DFT results

Compound; Case; Theory; Remark; Shortest bond from adsorbate Mg to surface Rh [Å]
MgCp2 adsorbed on bare Rh(111); coverage 1.01 × 10¹⁴ cm⁻², molecular state; rev-vdW-DF2; "partly dissociated, with a bond stretched by over 18%; at best metastable, as a reacted form is lower in r2SCAN+rVV10"; 2.62